Computed values

Compound	Case	Functional	Remark	Lowest-formation-energy charge state across the whole amorphous In$_{3}$GaZn$_{2}$O$_{8}$ band gap [e]
interstitial H near the interface of amorphous Al2O3 on amorphous In3GaZn2O8	0.2 Å into the amorphous Al2O3 from interface 2, bonded to 1 O at charge +1, bonded to 1 Ga at charge -1	hybrid DFT (HSE06)	one site in one model; shallow levels aren't counted; its depth differs with its charge	1
hafnium substituting for indium near the interface of amorphous HfO$_{2}$ on amorphous In$_{3}$GaZn$_{2}$O$_{8}$	in the amorphous In$_{3}$GaZn$_{2}$O$_{8}$, 3.1 Å away from interface 1	DFT (r2SCAN)	one site in one model; shallow levels aren't counted	1